Calculated properties

- GaAl<sub>2</sub>Sb<sub>3</sub> (P2, #3), neutral gallium vacancy, 24-atom cell, from the pure elements: r2SCAN meta-GGA defect formation enthalpy ΔH<sub>f</sub> 2.76 eV
- TaTe<sub>2</sub>Br<sub>2</sub> (C2/m, #12), arsenic atom occupying a tellurium lattice site (4-fold site), 1 in 16: SevenNet-0 (machine-learned potential) (remark: doubtful: it includes the strain energy of another functional's geometry) substitutional energy 0.13 eV
- imiterite (Ag<sub>2</sub>HgS<sub>2</sub>) (P2<sub>1</sub>/c, #14), (100) facet, 11.6 Å film: r2SCAN meta-GGA EA 4.72 eV
- cubic TaC, iron atom occupying a tantalum lattice site, 1 in 16: HSE06 hybrid DFT (remark: doubtful) substitutional energy 3.11 eV
- Sb2SeTe2 (P-1), sheet, 2 layers: HISS+SOC VBM depth below vacuum 5.24 eV
- ScClI<sub>2</sub> (C2/m, #12): WC theoretical maximum bandgap in the neighbourhood of the Fermi energy 1.980 eV, theoretical E<sub>gap</sub> (HOMO-LUMO) 1.980 eV
- ordered Cd<sub>0.4</sub>Zn<sub>0.6</sub>Se (Cm, #8), copper atom occupying a zinc lattice site (site 1 of 2), 1 in 9: HSE06 hybrid DFT theoretical maximum bandgap in the neighbourhood of the Fermi energy 1.686 eV, theoretical E<sub>gap</sub> (HOMO-LUMO) 0.000 eV
- BaMgAl<sub>3</sub> (I-4m2, #119), lithium atom occupying a magnesium lattice site, 1 in 9: DFT (PBEsol) substitutional energy 0.15 eV
- Ir<sub>4</sub>Al<sub>2</sub>InSn<sub>3</sub> (Pm, #6): OFR2 (remark: doubtful: it includes the strain energy of another functional's geometry) ΔE<sub>f</sub> -0.39 eV atom⁻¹
- Y<sub>3</sub>AlO (Pm-3m, #221), neutral oxygen vacancy, 40-atom cell: HSE06 hybrid DFT average DOS within approximately ±0.4 eV of the Fermi level 0.545 states/eV per atom
- LaRuFeP<sub>2</sub> (I-4m2, #119), (100) facet, 5.9 Å film: DFT (PBEsol) surface energy per unit area 1.93 J/m^2
- InGaNAs (R3m, #160): DFT-LDA (remark: doubtful: it includes the strain energy of another functional's geometry) ΔE<sub>f</sub> -0.06 eV atom⁻¹
- ZrCo<sub>3</sub>Ni<sub>3</sub>Ge<sub>6</sub> (P31m, #157), neutral cobalt vacancy, 39-atom cell: DFT (PBEsol) average DOS within approximately ±0.4 eV of the Fermi level 0.696 states/eV per atom
- PbCd2Hg2Se5 (P1), neutral Hg-on-Se antisite (next to 3 Cd and 1 Hg), 30-atom cell: HSE06 hybrid DFT theoretical maximum bandgap in the neighbourhood of the Fermi energy 1.371 eV, theoretical E<sub>gap</sub> (HOMO-LUMO) 1.371 eV
- Cu<sub>2</sub>NiAlTe<sub>4</sub> (I-42m, #121): DFT (PBEsol) average DOS within approximately ±0.4 eV of the Fermi level 0.654 states/eV per atom, energy of mixing ΔE<sub>mix</sub> (reference states: Cu<sub>3</sub>AlTe<sub>4</sub> and Ni<sub>3</sub>AlTe<sub>4</sub>, both in space group I-42m) 6.923 meV/atom
- triclinic HfZrTiS2Se4 (No. 2): r²SCAN+D3(BJ) ρ 5.514 g cm⁻³, average nearest-neighbor distance 2.549 Å, cell length a 7.058 Å, b-axis length 7.059 Å, lattice parameter c 9.685 Å, mean interatomic distance between hafnium and its 6 nearest neighbouring atoms 2.595 Å
- NiBi<sub>2</sub>F<sub>8</sub>, neutral fluorine vacancy (next to 2 Ni) in a sheet, 33-atom cell: r²SCAN+rVV10 (remark: doubtful) EA 4.61 eV
- SrAlSiH (P3m1, #156), (11-20) facet, 12.6 Å film: HSE06 hybrid DFT surface energy per unit area 0.97 J/m^2
- Ta<sub>2</sub>Si (Pnma, #62), titanium atom occupying a tantalum lattice site (10-fold site), 1 in 16: PET-OMat-S (machine-learned potential) substitutional energy -0.35 eV
- Zr<sub>4</sub>Cu<sub>3</sub> (I4/mmm, #139): DFT (PBEsol) average DOS within approximately ±0.2 eV of the Fermi level 0.625 states/eV per atom, Hill-averaged shear modulus G<sub>H</sub> 49.64 GPa, Young's modulus (Voigt–Reuss–Hill average) 131.2 GPa, elastic modulus C<sub>11</sub> 181.1 GPa, elastic modulus C<sub>12</sub> 77.13 GPa, elastic modulus C<sub>13</sub> 105.6 GPa
- ordered Ga<sub>0.75</sub>Al<sub>0.25</sub>N (Fmm2, #42), tin atom occupying an aluminum lattice site, 1 in 4: r²SCAN+D3(BJ) (remark: doubtful: it includes the strain energy of another functional's geometry) substitutional energy 5.31 eV
- NbVMo<sub>6</sub> (P4/mmm, #123), tungsten atom occupying a molybdenum lattice site (site 2 of 3), 1 in 24: OFR2 average DOS within approximately ±0.4 eV of the Fermi level 0.544 states/eV per atom
- NaP<sub>2</sub>SbS<sub>6</sub> (P2<sub>1</sub>, #4): rSCAN theoretical maximum bandgap in the neighbourhood of the Fermi energy 2.455 eV, theoretical E<sub>gap</sub> (HOMO-LUMO) 2.455 eV
- Yb3Si5 (P31m), Ge substituting for Si (3-fold site), 1 in 15: BEEF-vdW (remark: doubtful: it includes the strain energy of another functional's geometry) substitutional energy -0.02 eV
- Rh<sub>3</sub>Ga<sub>2</sub>Al<sub>2</sub> (R-3m, #166), lead atom occupying an aluminum lattice site, 1 in 8: r2SCAN meta-GGA cell length a 4.236 Å, lattice parameter c 20.37 Å, average bond length at the dopant site (7 nearest neighbors) 2.698 Å, change in cell volume per atom 2.666 %
- In2Ga2SeTe3 (P3m1), neutral Se vacancy, 32-atom cell, from the pure elements: HSE06+D3(BJ) (remark: doubtful: it includes the strain energy of another functional's geometry) defect formation enthalpy ΔH<sub>f</sub> 2.64 eV
- monoclinic Cd5SSeTe3 (No. 8), (010)-oriented surface, 4.4 Å film: HISS (remark: doubtful: it includes the strain energy of another functional's geometry) surface energy per unit area 0.24 J/m^2
- B<sub>7</sub>N<sub>5</sub>P<sub>2</sub> (R3m, #160), silicon atom occupying a phosphorus lattice site (site 2 of 2), 12.5% Si: PBEsol+D3(BJ) (remark: doubtful: the result may owe much to the strain of another method's geometry) average DOS within approximately ±0.4 eV of the Fermi level 0.072 states/eV per atom
- LaGe<sub>2</sub>NbO<sub>8</sub> (I-4, #82), yttrium atom occupying a lanthanum lattice site, 1 in 4: r2SCAN meta-GGA cell length a 4.913 Å, lattice parameter c 11.11 Å, average bond length at the dopant site (8 nearest neighbors) 2.333 Å, change in cell volume per atom -1.629 %
- Hf3Ti2TaN6 (C2/m): r2SCAN meta-GGA average DOS within approximately ±0.4 eV of the Fermi level 0.375 states/eV per atom
- MgY<sub>2</sub>S<sub>3</sub> (I4/mmm, #139), (110) facet, 10.7 Å film: r²SCAN+SOC workfunction 2.29 eV
- Mn<sub>3</sub>FeB<sub>4</sub> (Pc, #7): DFT (PBEsol) ΔE<sub>f</sub> -0.52 eV atom⁻¹